Simulation summary

With rev-vdW-DF2, we obtain for the neutral Fe vacancy (next to 10 Fe and 4 Pt) in intermetallic Fe6PtNi (P4/mmm) (32-site supercell) a D(E) averaged from about 0.4 eV below to about 0.4 eV above E_F of 1.036 states/eV per atom, a DOS spin polarization near E_F of -57.66 %, a net spin magnetization integrated over the cell of 67.09 Bohr magnetons and a largest on-site spin moment of 2.828 Bohr magnetons. With PBE, we obtain for a Zr atom occupying a Sc lattice site in scandium tantalum boride ScTaB4 (Pmmm) (1-in-4 replacement) a D(E) averaged from about 0.4 eV below to about 0.4 eV above E_F of 0.142 states/eV per atom. With LDA, we obtain for an In atom occupying a Mo lattice site in ordered W0.5Mo0.5C (P-3m1) (25% In substitution) a D(E) averaged from about 0.4 eV below to about 0.4 eV above E_F of 0.311 states/eV per atom. With PBEsol, we obtain for intermetallic TiTaCo3Al3 (P-4m2) a D(E) averaged from about 0.4 eV below to about 0.4 eV above E_F of 1.036 states/eV per atom, a DOS spin polarization near E_F of -0.64 % and a largest on-site spin moment of 0.125 Bohr magnetons. Calculations on a P atom occupying an O lattice site (site 1 of 3) in molybdenum tin oxide MoSn3O8 (Cmmm) (12.5% P substitution) with PBEsol yield a D(E) averaged from about 0.4 eV below to about 0.4 eV above E_F of 0.164 states/eV per atom. Calculations on the bismuth scandium titanium oxide Bi2ScTiO6 (R3) with PBE yield a D(E) averaged from about 0.4 eV below to about 0.4 eV above E_F of 0.303 states/eV per atom. Calculations on the neutral Si vacancy (next to 4 Si and 4 Zr) in C49 zirconium disilicide (30-site supercell) with PBE yield a D(E) averaged from about 0.4 eV below to about 0.4 eV above E_F of 0.260 states/eV per atom. Calculations on a neutral Rb vacancy (site 2 of 8) in elemental rubidium (P1) (24-site supercell) with PBE yield a D(E) averaged from about 0.4 eV below to about 0.4 eV above E_F of 0.902 states/eV per atom. Calculations on intermetallic Ru5Pt3 (C2) with PBEsol yield a D(E) averaged from about 0.4 eV below to about 0.4 eV above E_F of 1.075 states/eV per atom. With optB88-vdW, we obtain for Nb5TeSeS2 (Cm) a D(E) averaged from about 0.4 eV below to about 0.4 eV above E_F of 0.546 states/eV per atom. With GFN1-xTB (tight binding), we obtain for substitutional B (site 2 of 2) in R8 germanium (1-in-32 replacement) a D(E) averaged from about 0.4 eV below to about 0.4 eV above E_F of 0.174 states/eV per atom. Calculations on the neutral Ti vacancy in intermetallic TiCuAl4 (I-4m2) (24-site supercell) with PBE yield a D(E) averaged from about 0.4 eV below to about 0.4 eV above E_F of 0.409 states/eV per atom. With LAK, we obtain for IrPdGe (P4/nmm) a D(E) averaged from about 0.4 eV below to about 0.4 eV above E_F of 0.601 states/eV per atom. With PBEsol, we obtain for intermetallic InSn2 (P21) a D(E) averaged from about 0.4 eV below to about 0.4 eV above E_F of 0.541 states/eV per atom. With PBEsol, we obtain for the neutral Ta vacancy (site 2 of 2) in tetratantalum hafnium pentacarbide (C2/m) (30-site supercell) a D(E) averaged from about 0.4 eV below to about 0.4 eV above E_F of 0.252 states/eV per atom. With LDA, we obtain for Hf4CN3 (C2/m) a D(E) averaged from about 0.4 eV below to about 0.4 eV above E_F of 0.254 states/eV per atom. With PBE, we obtain for the hafnium titanium nitride Hf2Ti5N7 (P-1) a D(E) averaged from about 0.4 eV below to about 0.4 eV above E_F of 0.379 states/eV per atom. Calculations on an Al atom occupying a Si lattice site (site 1 of 2) in Pd6GeSi2 (P3) (1-in-6 replacement) with PBE yield a D(E) averaged from about 0.4 eV below to about 0.4 eV above E_F of 0.263 states/eV per atom. Calculations on the neutral Si vacancy in yttrium aluminum silicide Y2AlSi2 (C2/m) (35-site supercell) with r2SCAN yield a D(E) averaged from about 0.4 eV below to about 0.4 eV above E_F of 0.405 states/eV per atom. Calculations on intermetallic La8SnPb5 (I-4) with SCAN yield a D(E) averaged from about 0.4 eV below to about 0.4 eV above E_F of 0.529 states/eV per atom. With PBEsol, we obtain for L12 MnPt3 (Pm-3m) a D(E) averaged from about 0.4 eV below to about 0.4 eV above E_F of 0.831 states/eV per atom, a DOS spin polarization near E_F of 31.32 % and a largest on-site spin moment of 3.804 Bohr magnetons. In the lab, it shows an ordered moment of 3.6 μB (Cu3Au type, for Mn, 77 K, neutron diffraction and magnetization). With r2SCAN, we obtain for ZrW2N3 (Cmc21) a D(E) averaged from about 0.4 eV below to about 0.4 eV above E_F of 0.266 states/eV per atom. Calculations on a S atom occupying an O lattice site in yttrium bismuth oxide Y2BiO2 (I4/mmm) (10% S substitution) with PBE yield a D(E) averaged from about 0.4 eV below to about 0.4 eV above E_F of 0.139 states/eV per atom. Calculations on a neutral W vacancy (6-fold site) in W2As3 (C2/m) (30-atom cell) with PBEsol yield a D(E) averaged from about 0.4 eV below to about 0.4 eV above E_F of 0.408 states/eV per atom.